According to PET-OMat-S (machine-learned potential), neutral antisite aluminum on the iron sublattice (AlFe) in BaFe2Al9 (No. 191) (24-atom host supercell, chemical potentials taken from the elemental phases) has a ΔE_f of 1.8 eV.